First-principles data

We ran r2SCAN meta-GGA on an O atom (bonded to 3 In and 1 Ga; 3.01 Å from the defect) at an O vacancy holding two H (charge +2; as one H on metal and a hydroxyl; the missing O was bonded to 3 In and 1 Ga; nearest metals In at 2.1 Å, Ga at 2.1 Å, In at 2.4 Å, In at 2.6 Å and In at 3.3 Å) in amorphous indium gallium oxide with an atomic In:Ga ratio of 2:1 (remark: not checked against measurements; a learned potential made the glass; without the cell's charged background, about 0.2 eV higher per unit of positive charge; with the core hole its sign may differ) and found that its initial-state O 1s binding-energy shift (relative to its element's mean in the defect-free film) is 0.37 eV and its initial-state O 1s binding-energy shift (relative to the same atom without the defect) is 0.03 eV.
We ran scalar-relativistic r2SCAN on an isolated system of one neutral niobium atom and one neutral tungsten atom (lowest state found, φ defined by V(r) = (Z_1Z_2e²/4πε_0r)φ(r)) (remark: not checked against measurements) and found that its screening function (0.8 Å apart) is 0.0111, its screening function (0.9 Å apart) is 0.00742 and its screening function (1 Å apart) is 0.00491.
We ran transition-state theory on r2SCAN+rVV10 on one NO molecule in methyl-terminated OSG (SiCOH) with Me/Si ≈ 0.33 (Si₃₀C₁₀O₅₅H₃₀ cell) (at one supercell's bottleneck, with a closest N–H contact of 2.18 Å and its centre 1.66 Å from the nearest atom of the empty host) (remark: not checked against measurements; the glass is a bond-switching model; the search can miss sites where the gas takes an electron or reacts; the barrier is only a lower bound for its path; the top is approximate, as no saddle converged; uncertain by an order of magnitude or more; a real film may be far more permeable) and found that its log10 of the permeability in mol/(m s Pa) (that cell's, dilute gas, 25 °C) is -20.0, its log10 of the permeability in mol/(m s Pa) (that cell's, dilute gas, 200 °C) is -18.1 and its log10 of the permeability in mol/(m s Pa) (that cell's, dilute gas, 400 °C) is -17.1.
When TaHCp2 adsorbed on Si-terminated TaSi2(10-12) is calculated with RPBE//rev-vdW-DF2 (remark: the same calculation in rev-vdW-DF2 missed its lab check), the formation energy (against Ta(s), CH4(g) and H2(g)) is 12.08 eV.
When a Zn atom (neighbours O at 1.91, 1.92 and 1.95 Å; nearest metal In at 2.84 Å; 1.73 Å from the defect) at an O vacancy (charge +1; the missing O was bonded to 2 In and 1 Zn; nearest metals Zn at 1.7 Å, In at 1.8 Å, In at 2.3 Å, In at 3.3 Å and Zn at 3.6 Å) in amorphous indium zinc oxide with an atomic In:Zn ratio of 1:2 is calculated with r2SCAN meta-GGA (remark: a learned potential made the glass; this form is never the stable one in HSE06), the net s spin on the atom (in its PAW sphere) is 0.028 electrons, the net p spin on the atom (in its PAW sphere) is 0.048 electrons and the net d spin on the atom (in its PAW sphere) is 0.013 electrons.
When a single Ti adatom at a close-packed step of Mo(110) is calculated with r2SCAN+rVV10 (remark: this method missed its lab check on barriers; the slab's magnetism may be an artefact), the hopping barrier on the upper terrace is 0.389 eV, the hopping barrier along the step's foot is 0.467 eV, the barrier for descending the step by a hop, from its upper edge is 1.328 eV, the Ehrlich-Schwoebel barrier by a hop (descent saddle less terrace saddle) is 1.303 eV, the barrier for descending the step by exchange, from its upper edge is 0.966 eV and the Ehrlich-Schwoebel barrier by exchange (descent saddle less terrace saddle) is 0.941 eV.
When H_i near the a-Al₂O₃/a-SiO₂ interface (site in a-SiO₂ at 3.5 Å from interface no. 2, bound to 1 O in the +1 state and to 2 Al in the -1 state) is calculated with HISS (remark: one site in one model; a metastable level in HSE06; its depth differs with its charge; the same calculation in HSE06 missed its lab check), the transition level above valence band of amorphous Al2O3 (0/-1) is 3.00 eV.
When zinc-blende BP (space group F4̄3m) is calculated with r2SCAN meta-GGA, the on-site force constant of B (in any direction) is 19.9 eV/Å².
When antipolar orthorhombic (Pbca) ZrO2 with Si on 6.25% of the cation sites (clamped to the polar phase's (111) plane at -1% biaxial strain, in its own lowest orientation, one quasi-random Zr30Si2O64 cell) is calculated with DFT-LDA (remark: not checked against measurements), the energy relative to the polar Pca21 film is 11.5 meV per formula unit.
When the gas-phase reaction AlH2(NEt2) → AlH3 + EtN=CHMe is calculated with ωB97M(2)//PBE0-D3(BJ) (remark: not checked against measurements; the saddle lies below the separated products), the activation enthalpy at 298 K (one step) is 142.1 kJ/mol.
When an O atom (neighbours Ga at 1.83 Å (which has 4 O), Ga at 1.93 Å (5 O), Zn at 2.04 Å (4 O)) in amorphous InGaZnO4 (cooled at 3 K/ps) (defect-free, quenched sample 4) is calculated with LAK ΔSCF on r2SCAN geometries (remark: not checked against measurements; a learned potential made the glass), the core-level O 1s binding-energy shift (relative to its element's mean in the defect-free film) is -0.25 eV.
We ran r2SCAN meta-GGA on the Ga–P complex (Ga_Si–P_Si) in alpha-quartz SiO₂ (net charge 0 e) and found that its Bader charge of Si (one atom 4.1 Å from the defect's centre) is 3.25 e and its Bader charge of Si (one atom 4.5 Å from the defect's centre) is 3.26 e.